First-principles data

* HCHO adsorbed on Pt(111): rev-vdW-DF2 d(C_ads–Pt_surf), shortest 2.07 Å, d(O_ads–Pt_surf), shortest 2.20 Å, r(C–H) within the adsorbate 1.10 Å, r(C–O) within the adsorbate 1.39 Å